Simulation summary

Crystal, Symmetry, Theory, Energy relative to the NiAs type structure [meV/atom]
rock-salt MgSe, Fm-3m, PET-OMat-S (machine-learned potential), -9.28